Simulation summary

compound & symmetry & method & permittivity at 633 nm (ε1) & permittivity at 633 nm (ε2) \\
\hline
ZrPd$_2$Te$_3$ & P2$_1$/m & r2SCAN+rVV10 & 8.2 & 6.5 \\
SnPt$_9$Hf$_2$ & P4/mmm & r2SCAN meta-GGA & 17 & 30 \\
CaMn3Ga4O12 & Im-3 & r2SCAN+U & 4.0 & 0.30 \\
SrPd2Sn2 & P21/m & r2SCAN meta-GGA & -11 & 9.4 \\
IrRh$_2$Se$_6$ & C2/m & r2SCAN meta-GGA & 19 & 19 \\
Zn$_3$Pt$_2$RhZrY$_2$ & Amm2 & r2SCAN meta-GGA & -3.0 & 17 \\
Sn$_4$Au$_3$PtLa$_2$ & P$\bar{4}$m2 & r2SCAN meta-GGA & -2.6 & 19 \\
La5Cu2Au5 & C2/m & r2SCAN meta-GGA & -9.6 & 12 \\
BiPt$_{10}$La & Pmmm & r2SCAN meta-GGA & -6.3 & 26 \\
La$_2$SbTe & Pmmn & r2SCAN+rVV10 & 8.2 & 5.2 \\
Mg2Ag7ZnSb2 & Cmmm & r2SCAN meta-GGA & -8.0 & 18 \\
MgHf2In3 & Cmmm & r2SCAN meta-GGA & 7.3 & 23 \\
CuSc$_3$ & Immm & r2SCAN meta-GGA & -0.68 & 13 \\
AgScY & I4mm & r2SCAN meta-GGA & 1.5 & 18 \\
Al$_4$Hf$_3$C$_6$ & R$\bar{3}$m & r2SCAN meta-GGA & 1.8 & 7.8 \\
Ga$_2$InAg$_2$ & C2/m & r2SCAN meta-GGA & -21 & 26 \\
CuRh$_3$Ca$_2$Ge$_4$ & P$\bar{4}$m2 & r2SCAN meta-GGA & -10 & 8.0 \\
IrRh$_3$La$_2$Ge$_4$ & P$\bar{4}$m2 & r2SCAN meta-GGA & 3.1 & 16 \\
Ca2Ir2Pt & Immm & r2SCAN meta-GGA & -0.39 & 9.6 \\
Ca3Ni3Zn & Cmcm & r2SCAN meta-GGA & -3.6 & 14 \\
RuCoZrSc & P4mm & r2SCAN meta-GGA & 8.6 & 18 \\
RhNi$_2$Sc$_6$ & Immm & r2SCAN meta-GGA & -0.01 & 24 \\
TiAgAl2 & P4/mmm & r2SCAN meta-GGA & 1.3 & 23 \\
ZnCo$_3$Cr$_2$ & P4/mmm & r2SCAN meta-GGA & 11 & 36 \\
Zn$_3$Ba & Pmmn & r2SCAN meta-GGA & -5.4 & 11 \\
Sn$_3$AgRh$_4$Sr$_2$ & P$\bar{4}$m2 & r2SCAN meta-GGA & -3.2 & 15 \\
L21 AlHfPd$_2$ & - & r2SCAN meta-GGA & -3.8 & 7.2 \\
Ga$_2$AuLa & Cmcm & r2SCAN meta-GGA & -0.37 & 18 \\
Cu$_2$V & P6/mmm & r2SCAN meta-GGA & 1.6 & 42 \\
LaSn5 & Immm & r2SCAN meta-GGA & -16 & 26 \\
body-centered cubic V & - & r2SCAN meta-GGA & 7.0 & 20 \\
Ba2Zn4In3Ga & P-4m2 & r2SCAN meta-GGA & -4.2 & 17 \\